Computed values

Task: estimate the r2SCAN result for the (10-1) face of ZnMg5O6 (space group C2/m) (terminated by ZnMg5O6 over ZnMg5O6, from the bulk band edges).
Answer: ionization energy 5.16 eV

Q: What does r2SCAN give for the (20-1) face of V2CrS4 (space group C2/m) (terminated by S over VS)?
A: The change in distance of the outermost S atoms from the slab midplane on relaxation is 0.02 Å.